Computed values

Q: What does PET-OMat-S (machine-learned potential) give for orthorhombic Al2B2P3N in Imm2, #44 (remark: doubtful: it includes the strain energy of another functional's geometry)?
A: The mixing enthalpy with respect to Imm2 AlBN2 and Imm2 AlBP2 is 18.10 meV atom⁻¹.